Computed values

Formula & Symmetry & Functional & Remark & Formation enthalpy [eV atom⁻¹] \\
\hline
AgLaZnIn2 & I-4m2 & OFR2 & - & -0.39 \\
CaPt3Cu2 & P6/mmm & PET-OMat-S (machine-learned potential) & - & -0.51 \\
ordered CaZnS1.25Se0.75 & P3m1 & LDA & doubtful: it includes the strain energy of another functional's geometry & -1.24 \\
CaZn4SeTe4 & Imm2 & PBEsol & - & -0.59 \\